Simulation summary

neutral Sr atom interacting with a neutral La atom in vacuum, for the lowest-energy unrestricted determinant found | scalar-relativistic r2SCAN | expectation value of S² (0.8 Å apart): 0.83 | expectation value of S² (0.9 Å apart): 3.76 | expectation value of S² (1 Å apart): 3.76 | expectation value of S² (1.1 Å apart): 3.77 | expectation value of S² (1.2 Å apart): 0.78 | expectation value of S² (1.3 Å apart): 8.77
antipolar orthorhombic (Pbca) Hf0.5Zr0.5O2 with Sc on 6.25% of the cation sites and compensating vacancies on 1.56% of the O sites, clamped to the polar phase's (001) plane at -2% biaxial strain, in its own lowest orientation, one quasi-random Hf15Zr15Sc2O63 cell | DFT-LDA (remark: not checked against measurements) | shortest edge of the pseudocubic cell: 4.896 Å | middle edge of the pseudocubic cell: 5.083 Å | longest edge of the pseudocubic cell: 5.197 Å
amorphous HfO₂ with 6.7 OH/nm², reaction O-H* + MoO2Br2 → O-MoO2Br* + HBr, simulation cell cross-section 1.19 nm² | ωB97M-V//r2SCAN+rVV10 (remark: not checked against measurements; one patch of a glass that a learned potential made) | reaction energy (from the separated reactants to the adsorbed products): -1.40 eV | reaction energy (from the separated reactants to the separated products): -1.18 eV | desorption energy of the gaseous product: 0.23 eV
Σ11 (332)/[1-10] symmetrical tilt grain boundary in fcc iridium | r2SCAN + Landauer transport (remark: this method missed its lab check) | specific resistance: 0.492 fΩ m² | mean electron reflection probability: 48.6 % | Landauer conductance per area: 0.9887 ×10¹⁵ S/m²